Calculated properties

| compound | symmetry | system | functional | ionisation energy [eV] |
|---|---|---|---|---|
| SrMg₂Sb₂(10-12) surface | P-3m1 | Sb-terminated, with Mg beneath, from the bulk band edges | HSE06 | 4.63 |
| KSrPS₄(210) surface | Pnma | K-terminated, with S beneath, from the bulk band edges | HSE06 | 5.66 |